Simulation summary

amorphous SrTiO3, reaction Sr-O + NH3 → Sr-NH2 + H-O of one molecule with one Sr-O bond, at one 2.54 Å bond picked for a low transition state, with the attacked Sr bonded to 6 O, and the leaving O to 1 Ti and 3 Sr at angles of 98°, 109° and 133° to the bond, in the product by r2SCAN+rVV10 (remark: a learned potential made the glass; other bonds change too; the attacked bond doesn't fully break) => distance from the attacked Sr to the leaving O 2.70 Å, distance from the attacked Sr to the molecule's N 2.74 Å, distance from the molecule's N to the transferred H 1.73 Å, distance from the leaving O to the transferred H 1.01 Å